[PET-OMat-S+D3(BJ) (machine-learned potential)] ordered In0.25Ga0.75Te in P3m1, no. 156: softest optical mode frequency at q = 0 (negative if unstable) = 20.11 1/cm
[PBE] Sn4TaGe3 in P3m1: density = 5.956 g cm⁻³, mean nearest-neighbor separation = 2.650 Å, cell parameter a = 4.357 Å, c lattice constant = 14.81 Å, average nearest-neighbor distance at the 4-coordinate Ta site = 2.707 Å
[PW91] Al2Ga4P3Sb3 in P-4m2, no. 115: calculated electronic band gap = 0.3 eV
[PBEsol] Nb2O9Pb3Sr in P-3m1, no. 164: volume = 16 Å3/atom
[MACE-MPA-0 (machine-learned potential)] GeSi3Ti2Zr2 in Pm, no. 6: volume = 16 Å3/atom
[optB88-vdW] HfSnTe6V in P3m1, no. 156 (remark: doubtful: it includes the strain energy of another functional's geometry): heat of formation = -0.3 eV atom⁻¹
[PBE] Mg2S6TiZr in R3, no. 146: bulk modulus = 72 GPa
[PBEsol] AlAsIn2P2 in P3m1, no. 156: volume = 24 Å3/atom